Crystal & Symmetry & Case & Method & E$_{strain}$ [meV/atom] & Stress along the uniaxial loading direction (positive for tension) [GPa] \\
\hline
CaO$_{4}$S & F$\bar{4}$3m & under uniaxial strain of -1% in the [111] direction & RPBE & 0.267 & -0.250 \\